Computed values

DFT-PBEsol predicts that KCuTe in P63/mmc has a stiffness matrix element C33 of 36.49 GPa, a stiffness matrix element C44 of 13.80 GPa, a Voigt-Reuss-Hill Poisson ratio ν_VRH of 0.243, a polycrystalline P-wave velocity of 3.648 km/s, a polycrystalline shear wave velocity of 2.124 km/s and a Debye temperature derived from elastic moduli of 231.1 K.

DFT-HSE06 gives ordered TiPdZnIn₀.₅Al₀.₅ in P4̄m2, no. 115 a calculated band gap of 0.00 eV.